Simulation summary

Task: estimate the LAK on r2SCAN geometries result for an O atom (bonded to 3 Ga; 2.97 Å from the defect) at an O vacancy holding one H (charge -1; as H on metal; the missing O was bonded to 2 Ga and 1 Zn; nearest metals Ga at 1.8 Å, Ga at 1.9 Å, Ga at 3.1 Å, Ga at 3.1 Å and Zn at 3.3 Å) in amorphous Ga-Zn-O with Ga:Zn = 2:1 (remark: such values missed their lab check; a learned potential made the glass; metals trap two of the electrons).
Answer: quadrupole coupling C_Q of ¹⁷O -3.98 MHz

Q: What does LC-ωPBE-D3(BJ)/SMD//B3LYP-D4 with no outer waters give for the aqueous equilibrium [Zr(OH)2(H2O)6]²⁺ + C10H16N2O8 ⇌ [Zr(C10H14N2O8)(H2O)2]²⁺ + 6 H2O (ligand, in any protonation state: ethylenediaminetetraacetate) (remark: not checked against measurements, and ωB97M-V/SMD's mean absolute error on binding constants is 9.3 log units)?
A: The log10 of the equilibrium constant at 25 °C is 25.2.

Q: What does BEEF-vdW on rev-vdW-DF2 geometries give for an ordered monolayer of the thiol C8H18S (R-SH → RS* + H*, R = octyl, H* on a surface anion) on bare tetragonal SrTiO3(001), TiO2-ended (molecular coverage 4.95 nm⁻², 3 per periodic cell) (remark: not checked against measurements; protons moved, so the layer isn't quite the equation's product)?
A: The reaction energy per molecule (from the uncoated surface and the gas, negative if favourable) is -1.22 eV.

Task: estimate the r2SCAN+rVV10 result for an Al atom (bonded to 3 C, and to N of the surface) of intact adsorbed AlEt3 on bare (0001) face of beta-Si3N4 (at a coverage of 0.67/nm²) (remark: the surface is metastable, as it has a lower form; at best metastable, as a reacted form is lower).
Answer: shortest bond length Al-C 1.95 Å, longest bond length Al-C 2.29 Å, bond length Al-N (to the surface) 1.86 Å and height above the adsorbate-free surface's top heavy atom 1.6 Å

Task: estimate the rev-vdW-DF2 result for the band of the antisymmetric Si-C stretch of CH3 bonded to Si (mixed with the rock of CH3 bonded to Si; 2 modes per cell) at the reacting site after the step Ge-H* + SiMe3(NMe2) → Ge-SiMe3* + HNMe2 on Ge(111) with a full monolayer of H in on-top sites (lateral cell size 1.2 nm²) (remark: the product may have lower forms).
Answer: mean length of the stretching bonds 1.881 Å

Q: What does DD-PBE0 on HSE06 geometries give for Ni on Hf's site in HfSiO4 (I41/amd) (charge -1, spin 3/2, about Cs symmetry, nucleus: O with 1 Si at 1.63 Å, 1 Ni at 2.10 Å and 1 Hf at 2.21 Å, 2.1 Å from the atom with the most spin, mean of 2 alike)?
A: The isotropic ¹⁷O hyperfine coupling a is -27.9 MHz, the axial ¹⁷O hyperfine coupling b (A∥ = a + 2b) is -5.30 MHz and the net spin on the atom (in its Voronoi cell) is 0.086 electrons.

Q: What does HSE06 (relaxed in HSE06) give for interstitial O in amorphous In-Ga-O with an In/Ga atomic ratio of 1/5 (site mean) (remark: a learned potential made the glass; not checked against measurements; a lower hop is often missed)?
A: The lowest single-hop barrier (charge -2, the spare oxide ion moves on) is 0.89 eV.

Q: What does LAK on r2SCAN geometries give for an O atom (bonded to 2 In and 1 Ga; 3.72 Å from the defect) at an O vacancy (charge +2; the missing O was bonded to 2 Ga and 1 Zn; nearest metals Ga at 1.7 Å, Ga at 2.3 Å, Zn at 2.5 Å, Ga at 3.4 Å and Zn at 3.7 Å) in a-In–Ga–Zn–O with cation ratio In:Ga:Zn = 2:3:1 (remark: such values missed their lab check; a learned potential made the glass; includes a lasting rearrangement of the glass)?
A: The quadrupole coupling C_Q of ¹⁷O is 4.45 MHz.